Calculated properties

[r²SCAN] hexagonal BaSb (space group P6̄m2): lattice constant a = 5.459 Å, lattice constant c = 6.776 Å, density = 4.921 g/cm³, mean distance to the nearest neighbour = 3.284 Å